At the GW (G₀W₀@HSE06) level, Rb$_2$GeSe$_2$O$_8$ (R$\bar{3}$m, rhombohedral) shows a calculated minimum direct band gap of 6.007 eV.